Simulation summary

| formula | space group | functional | result |
|---|---|---|---|
| TlFe(CO3)2 | R-3 | r2SCAN+U | mean electron mass 8.00 m_e |
| NaTlWCl6 | P-31c | r2SCAN+U+rVV10 | sizes of spin moments (with spin-orbit coupling, W) 1.22 μB |
| Cs2SnI5Cl | I4mm | r2SCAN+SOC | valence spin splitting 3 meV; valence spin splitting coefficient α 0.11 eV Å; conduction spin splitting 7 meV; conduction spin splitting coefficient α 0.33 eV Å |
| ScFePd6 | Fm-3m | r2SCAN | field gradient Vzz (Sc) 0.00 ×10²¹ V/m²; field gradient Vzz (Fe) 0.00 ×10²¹ V/m²; field gradient Vzz (Pd) 7.87 ×10²¹ V/m²; field gradient's asymmetry (Pd) 0.76; quadrupole coupling size (Pd) 126 MHz; highest NQR line (Pd) 34.5 MHz |